Crystal & System & Method & Work function [eV] \\
\hline
Rh5V4 & thin film exposing the (100) face, roughly 8 Å in thickness, a {110} face of the cubic parent, outermost rhodium substituted with iridium & HSE06 hybrid DFT & 4.54 \\